DFT results

DFT (r2SCAN) gives an O atom (bonded to 2 In and 1 Ga; to 2 In, 1 Ga and 1 Zn without the defect; 2.96 Å from the defect) at an O vacancy (charge 0; the missing O was bonded to 3 In and 1 Ga; nearest metals In at 1.7 Å, In at 2.3 Å, Ga at 2.5 Å, Ga at 2.8 Å and In at 2.8 Å) in amorphous In-Ga-Zn oxide (In:Ga:Zn = 2:3:1) (remark: not checked against measurements; a learned potential made the glass; with the core hole its sign may differ) an initial-state O 1s binding-energy shift (relative to its element's mean in the defect-free film) of -0.43 eV and an initial-state O 1s binding-energy shift (relative to the same atom without the defect) of 0.04 eV.

DFT (r2SCAN) predicts that an O atom (bonded to 3 In and 1 Ga; 3.10 Å from the defect) at interstitial H (charge -1; as a hydroxyl; nearest metals Ga at 2.3 Å, In at 2.7 Å, In at 2.8 Å, In at 2.9 Å and In at 3.1 Å) in a-InGaO (In:Ga = 3:1) (remark: not checked against measurements; a learned potential made the glass; metals trap two of the electrons, and in HSE06 such forms are almost never as stable as charge +1; includes a lasting rearrangement of the glass; without the cell's charged background, about 0.2 eV higher per unit of positive charge; with the core hole its sign may differ) has an initial-state O 1s binding-energy shift (relative to its element's mean in the defect-free film) of 0.37 eV and an initial-state O 1s binding-energy shift (relative to the same atom without the defect) of 0.00 eV.

DFT (r2SCAN) predicts that an O atom (bonded to 3 In and 1 Ga; 2.44 Å from the defect) at interstitial H (charge -1; as H on metal; nearest metals In at 1.9 Å, In at 1.9 Å, Ga at 2.6 Å, In at 3.2 Å and Ga at 3.3 Å) in a-InGaO (In:Ga = 2:1) (remark: not checked against measurements; a learned potential made the glass; usually not the lowest form at this charge; includes a lasting rearrangement of the glass; without the cell's charged background, about 0.2 eV higher per unit of positive charge; with the core hole its sign may differ) has an initial-state O 1s binding-energy shift (relative to its element's mean in the defect-free film) of -0.42 eV and an initial-state O 1s binding-energy shift (relative to the same atom without the defect) of -0.14 eV.

DFT (r2SCAN) predicts that an O atom (bonded to 1 Ga and 3 Zn; to 1 Ga and 2 Zn without the defect; 2.63 Å from the defect) at interstitial H (charge -1; as a hydroxyl; nearest metals Zn at 2.2 Å, Zn at 2.3 Å, Ga at 2.4 Å, Ga at 2.5 Å and Zn at 2.6 Å) in a-GaZnO (Ga:Zn = 1:1) (remark: not checked against measurements; a learned potential made the glass; metals trap two of the electrons; includes a lasting rearrangement of the glass; without the cell's charged background, about 0.2 eV higher per unit of positive charge; with the core hole its sign may differ) has an initial-state O 1s binding-energy shift (relative to its element's mean in the defect-free film) of -0.42 eV and an initial-state O 1s binding-energy shift (relative to the same atom without the defect) of -0.34 eV.

DFT (r2SCAN) gives an O atom (of a hydroxyl; neighbours Zn at 2.01 Å (which has 4 O), Zn at 2.03 Å (4 O), Zn at 2.07 Å (4 O); H at 0.968 Å; 0.97 Å from the defect) at interstitial H (charge +1; as a hydroxyl; nearest metals Zn at 2.3 Å, Zn at 2.5 Å, Zn at 2.5 Å, Zn at 2.6 Å and Zn at 2.7 Å) in a-GaZnO (Ga:Zn = 1:5) (remark: not checked against measurements; a learned potential made the glass; without the cell's charged background, about 0.2 eV higher per unit of positive charge; with the core hole its sign may differ) an initial-state O 1s binding-energy shift (relative to its element's mean in the defect-free film) of 1.09 eV and an initial-state O 1s binding-energy shift (relative to the same atom without the defect) of 1.35 eV.

DFT (r2SCAN) predicts that an O atom (bonded to 1 Ga and 3 Zn; 2.97 Å from the defect) at an O vacancy (charge +2; the missing O was bonded to 2 Ga and 2 Zn; nearest metals Zn at 2.1 Å, Ga at 2.2 Å, Ga at 2.5 Å, Zn at 2.6 Å and Zn at 3.1 Å) in a-GaZnO (Ga:Zn = 1:2) (remark: not checked against measurements; a learned potential made the glass; includes a lasting rearrangement of the glass; without the cell's charged background, about 0.2 eV higher per unit of positive charge; with the core hole its sign may differ) has an initial-state O 1s binding-energy shift (relative to its element's mean in the defect-free film) of 0.15 eV and an initial-state O 1s binding-energy shift (relative to the same atom without the defect) of -0.04 eV.

DFT (r2SCAN) predicts that an O atom (bonded to 1 In and 3 Zn; 3.39 Å from the defect) at an O vacancy with one H 2.3 Å away (charge -1; as H on metal; the missing O was bonded to 1 In and 4 Zn; the metals nearest to the vacant site are Zn at 1.5 Å, Zn at 1.7 Å, Zn at 2.0 Å, Zn at 2.4 Å and In at 2.4 Å) in a-InZnO (In:Zn = 1:5) (remark: not checked against measurements; a learned potential made the glass; it may ionize in a larger cell; metals trap two of the electrons, and in HSE06 such forms are almost never as stable as charge +1; without the cell's charged background, about 0.2 eV higher per unit of positive charge; with the core hole its sign may differ) has an initial-state O 1s binding-energy shift (relative to its element's mean in the defect-free film) of 0.53 eV and an initial-state O 1s binding-energy shift (relative to the same atom without the defect) of -0.05 eV.

DFT (r2SCAN) gives an O atom (bonded to 2 In and 2 Zn; 3.82 Å from the defect) at interstitial H (charge +1; as a hydroxyl; nearest metals Ga at 2.4 Å, Ga at 2.5 Å, Ga at 2.5 Å, Zn at 2.6 Å and In at 3.1 Å) in a-In–Ga–Zn–O with cation ratio In:Ga:Zn = 1:3:2 (remark: not checked against measurements; a learned potential made the glass; without the cell's charged background, about 0.2 eV higher per unit of positive charge; with the core hole its sign may differ) an initial-state O 1s binding-energy shift (relative to its element's mean in the defect-free film) of -0.21 eV and an initial-state O 1s binding-energy shift (relative to the same atom without the defect) of 0.31 eV.

DFT (r2SCAN) predicts that an O atom (bonded to 3 Ga; 2.96 Å from the defect) at interstitial H (charge -1; as a hydroxyl; nearest metals Ga at 2.6 Å, In at 2.7 Å, Ga at 2.8 Å, Ga at 3.1 Å and Ga at 3.2 Å) in amorphous In-Ga oxide (In:Ga = 1:5) (remark: not checked against measurements; a learned potential made the glass; metals trap two of the electrons, and in HSE06 such forms are almost never as stable as charge +1; includes a lasting rearrangement of the glass; without the cell's charged background, about 0.2 eV higher per unit of positive charge; with the core hole its sign may differ) has an initial-state O 1s binding-energy shift (relative to its element's mean in the defect-free film) of -0.17 eV and an initial-state O 1s binding-energy shift (relative to the same atom without the defect) of -0.35 eV.

DFT (r2SCAN) gives an O atom (bonded to 4 In; 3.39 Å from the defect) at an O vacancy with one H 4.0 Å away (charge -1; as H on metal; the missing O was bonded to 4 In; the metals nearest to the vacant site are In at 1.7 Å, In at 1.9 Å, In at 2.0 Å, Zn at 3.7 Å and Ga at 3.8 Å) in amorphous In-Ga-Zn oxide (In:Ga:Zn = 4:1:1) (remark: not checked against measurements; a learned potential made the glass; metals trap two of the electrons, and in HSE06 such forms are almost never as stable as charge +1; without the cell's charged background, about 0.2 eV higher per unit of positive charge; with the core hole its sign may differ) an initial-state O 1s binding-energy shift (relative to its element's mean in the defect-free film) of 0.15 eV and an initial-state O 1s binding-energy shift (relative to the same atom without the defect) of -0.16 eV.

DFT (r2SCAN) predicts that an O atom (bonded to 3 In and 1 Zn; 3.93 Å from the defect) at an O vacancy with one H 2.0 Å away (charge -1; as H on metal; the missing O was bonded to 3 In and 1 Ga; the metals nearest to the vacant site are Ga at 1.8 Å, In at 1.8 Å, In at 2.2 Å, In at 2.4 Å and Ga at 3.8 Å) in amorphous In-Ga-Zn oxide (In:Ga:Zn = 3:2:1) (remark: not checked against measurements; a learned potential made the glass; it may ionize in a larger cell; metals trap two of the electrons, and in HSE06 such forms are almost never as stable as charge +1; without the cell's charged background, about 0.2 eV higher per unit of positive charge; with the core hole its sign may differ) has an initial-state O 1s binding-energy shift (relative to its element's mean in the defect-free film) of 0.08 eV and an initial-state O 1s binding-energy shift (relative to the same atom without the defect) of 0.06 eV.

DFT (r2SCAN) predicts that an O atom (bonded to 3 In; 3.95 Å from the defect) at an O vacancy holding one H (charge -1; as H on metal; the missing O was bonded to 2 In and 1 Zn; nearest metals In at 1.4 Å, In at 2.0 Å, Zn at 3.1 Å, Zn at 3.2 Å and In at 3.7 Å) in a-InZnO (In:Zn = 2:1) (remark: not checked against measurements; a learned potential made the glass; metals trap two of the electrons, and in HSE06 such forms are almost never as stable as charge +1; includes a lasting rearrangement of the glass; without the cell's charged background, about 0.2 eV higher per unit of positive charge; with the core hole its sign may differ) has an initial-state O 1s binding-energy shift (relative to its element's mean in the defect-free film) of 0.14 eV and an initial-state O 1s binding-energy shift (relative to the same atom without the defect) of 0.13 eV.

DFT (r2SCAN) predicts that an O atom (bonded to 4 In; 3.92 Å from the defect) at an O vacancy with one H 2.1 Å away (charge -1; as H on metal; the missing O was bonded to 3 In; the metals nearest to the vacant site are In at 1.6 Å, In at 1.8 Å, In at 2.1 Å, In at 3.6 Å and In at 3.8 Å) in amorphous form of In₂O₃ (remark: not checked against measurements; a learned potential made the glass; it may ionize in a larger cell; metals trap two of the electrons, and in HSE06 such forms are almost never as stable as charge +1; without the cell's charged background, about 0.2 eV higher per unit of positive charge; with the core hole its sign may differ) has an initial-state O 1s binding-energy shift (relative to its element's mean in the defect-free film) of 0.47 eV and an initial-state O 1s binding-energy shift (relative to the same atom without the defect) of 0.03 eV.

DFT (r2SCAN) predicts that an O atom (neighbours Ga at 1.79 Å (which has 4 O), Ga at 1.88 Å (5 O), Ga at 2.21 Å (5 O); 3.57 Å from the defect) at an O vacancy (charge +2; the missing O was bonded to 1 In, 2 Ga and 1 Zn; nearest metals In at 2.4 Å, Ga at 2.5 Å, Zn at 2.7 Å, Ga at 2.8 Å and Zn at 3.2 Å) in a-In–Ga–Zn–O with cation ratio In:Ga:Zn = 1:4:1 (remark: not checked against measurements; a learned potential made the glass; includes a lasting rearrangement of the glass; without the cell's charged background, about 0.2 eV higher per unit of positive charge; with the core hole its sign may differ) has an initial-state O 1s binding-energy shift (relative to its element's mean in the defect-free film) of -0.41 eV and an initial-state O 1s binding-energy shift (relative to the same atom without the defect) of -0.75 eV.

DFT (r2SCAN) predicts that an O atom (bonded to 3 In; 2.98 Å from the defect) at an O vacancy holding one H (charge -1; as H on metal; the missing O was bonded to 2 In and 2 Zn; nearest metals Zn at 2.0 Å, In at 2.0 Å, Zn at 2.2 Å, In at 2.4 Å and Zn at 3.1 Å) in amorphous In-Ga-Zn oxide (In:Ga:Zn = 5:1:6) (remark: not checked against measurements; a learned potential made the glass; it may ionize in a larger cell; metals trap two of the electrons, and in HSE06 such forms are almost never as stable as charge +1; without the cell's charged background, about 0.2 eV higher per unit of positive charge; with the core hole its sign may differ) has an initial-state O 1s binding-energy shift (relative to its element's mean in the defect-free film) of -0.10 eV and an initial-state O 1s binding-energy shift (relative to the same atom without the defect) of 0.17 eV.

DFT (r2SCAN) gives an O atom (bonded to 2 In and 1 Ga; 3.16 Å from the defect) at an O vacancy with one H 2.7 Å away (charge -1; as H on metal; the missing O was bonded to 3 In; the metals nearest to the vacant site are Ga at 1.6 Å, In at 2.1 Å, In at 2.1 Å, In at 2.2 Å and In at 3.9 Å) in a-In–Ga–Zn–O with cation ratio In:Ga:Zn = 10:1:1 (remark: not checked against measurements; a learned potential made the glass; it may ionize in a larger cell; metals trap two of the electrons, and in HSE06 such forms are almost never as stable as charge +1; without the cell's charged background, about 0.2 eV higher per unit of positive charge; with the core hole its sign may differ) an initial-state O 1s binding-energy shift (relative to its element's mean in the defect-free film) of 0.40 eV and an initial-state O 1s binding-energy shift (relative to the same atom without the defect) of -0.10 eV.

DFT (r2SCAN) gives an O atom (bonded to 1 In, 1 Ga and 2 Zn; 2.85 Å from the defect) at interstitial H (charge +1; as a hydroxyl; nearest metals Ga at 2.4 Å, Zn at 2.6 Å, Ga at 2.7 Å, Ga at 3.3 Å and In at 3.4 Å) in a-In–Ga–Zn–O with cation ratio In:Ga:Zn = 1:2:1 (remark: not checked against measurements; a learned potential made the glass; without the cell's charged background, about 0.2 eV higher per unit of positive charge; with the core hole its sign may differ) an initial-state O 1s binding-energy shift (relative to its element's mean in the defect-free film) of 0.24 eV and an initial-state O 1s binding-energy shift (relative to the same atom without the defect) of 0.11 eV.

DFT (r2SCAN) gives an O atom (bonded to 3 In and 1 Zn; 3.27 Å from the defect) at an O vacancy with one H 2.1 Å away (charge -1; as H on metal; the missing O was bonded to 3 In; the metals nearest to the vacant site are In at 1.7 Å, In at 1.8 Å, In at 2.2 Å, In at 3.6 Å and In at 3.9 Å) in a-InZnO (In:Zn = 5:1) (remark: not checked against measurements; a learned potential made the glass; the structure isn't a minimum in HSE06; metals trap two of the electrons, and in HSE06 such forms are almost never as stable as charge +1; without the cell's charged background, about 0.2 eV higher per unit of positive charge; with the core hole its sign may differ) an initial-state O 1s binding-energy shift (relative to its element's mean in the defect-free film) of 0.70 eV and an initial-state O 1s binding-energy shift (relative to the same atom without the defect) of -0.06 eV.

DFT (r2SCAN) gives an O atom (neighbours Ga at 1.82 Å (which has 4 O), Zn at 1.94 Å (4 O), In at 2.07 Å (5 O)) in amorphous InGaZnO4 (cooled at 3 K/ps) (defect-free, quenched sample 6) (remark: not checked against measurements; a learned potential made the glass) an initial-state O 1s binding-energy shift (relative to its element's mean in the defect-free film) of -0.26 eV.

DFT (r2SCAN) predicts that an O atom (bonded to 2 In and 2 Zn; 2.79 Å from the defect) at an O vacancy with one H 3.6 Å away (charge -1; as H on metal; the missing O was bonded to 2 In and 2 Zn; the metals nearest to the vacant site are In at 1.8 Å, In at 2.1 Å, Zn at 2.3 Å, Zn at 2.4 Å and In at 3.5 Å) in amorphous In-Ga-Zn oxide (In:Ga:Zn = 1:1:4) (remark: not checked against measurements; a learned potential made the glass; it may ionize in a larger cell; metals trap two of the electrons, and in HSE06 such forms are almost never as stable as charge +1; without the cell's charged background, about 0.2 eV higher per unit of positive charge; with the core hole its sign may differ) has an initial-state O 1s binding-energy shift (relative to its element's mean in the defect-free film) of -0.64 eV and an initial-state O 1s binding-energy shift (relative to the same atom without the defect) of -0.29 eV.

DFT (r2SCAN) gives an O atom (bonded to 2 Ga and 1 Zn; 3.62 Å from the defect) at an O vacancy holding one H (charge -1; as H on metal; the missing O was bonded to 2 Ga and 1 Zn; nearest metals Ga at 1.7 Å, Zn at 2.0 Å, Ga at 2.5 Å, Zn at 3.0 Å and Ga at 3.1 Å) in a-GaZnO (Ga:Zn = 2:1) (remark: not checked against measurements; a learned potential made the glass; metals trap two of the electrons; without the cell's charged background, about 0.2 eV higher per unit of positive charge; with the core hole its sign may differ) an initial-state O 1s binding-energy shift (relative to its element's mean in the defect-free film) of -0.22 eV and an initial-state O 1s binding-energy shift (relative to the same atom without the defect) of -0.73 eV.

DFT (r2SCAN) predicts that an O atom (bonded to 1 In and 2 Ga; to 2 In and 1 Ga without the defect; 1.51 Å from the defect) at an O vacancy holding one H (charge -1; as H on metal; the missing O was bonded to 3 Ga; nearest metals Ga at 2.0 Å, Ga at 2.0 Å, Ga at 2.6 Å, In at 3.2 Å and Ga at 3.3 Å) in amorphous In-Ga oxide (In:Ga = 1:2) (remark: not checked against measurements; a learned potential made the glass; metals trap two of the electrons, and in HSE06 such forms are almost never as stable as charge +1; without the cell's charged background, about 0.2 eV higher per unit of positive charge; with the core hole its sign may differ) has an initial-state O 1s binding-energy shift (relative to its element's mean in the defect-free film) of -0.35 eV and an initial-state O 1s binding-energy shift (relative to the same atom without the defect) of -0.07 eV.

DFT (r2SCAN) predicts that an O atom (bonded to 2 In, 1 Ga and 1 Zn; to 2 In and 1 Ga without the defect; 3.68 Å from the defect) at interstitial H (charge -1; as a hydroxyl; nearest metals Ga at 2.3 Å, Zn at 2.4 Å, In at 2.9 Å, Zn at 3.1 Å and In at 3.3 Å) in a-In–Ga–Zn–O with cation ratio In:Ga:Zn = 2:1:2 (remark: not checked against measurements; a learned potential made the glass; the structure isn't a minimum in HSE06; metals trap two of the electrons, and in HSE06 such forms are almost never as stable as charge +1; includes a lasting rearrangement of the glass; without the cell's charged background, about 0.2 eV higher per unit of positive charge; with the core hole its sign may differ) has an initial-state O 1s binding-energy shift (relative to its element's mean in the defect-free film) of 0.08 eV and an initial-state O 1s binding-energy shift (relative to the same atom without the defect) of 0.24 eV.

DFT (r2SCAN) predicts that an O atom (bonded to 1 In and 2 Zn; to 1 In and 3 Zn without the defect; 3.51 Å from the defect) at an O vacancy (charge 0; the missing O was bonded to 4 Zn; nearest metals Zn at 1.2 Å, Zn at 1.5 Å, Zn at 2.6 Å, Zn at 3.0 Å and Zn at 3.0 Å) in a-InZnO (In:Zn = 1:3) (remark: not checked against measurements; a learned potential made the glass; it may ionize in a larger cell; includes a lasting rearrangement of the glass; with the core hole its sign may differ) has an initial-state O 1s binding-energy shift (relative to its element's mean in the defect-free film) of -0.64 eV and an initial-state O 1s binding-energy shift (relative to the same atom without the defect) of -0.09 eV.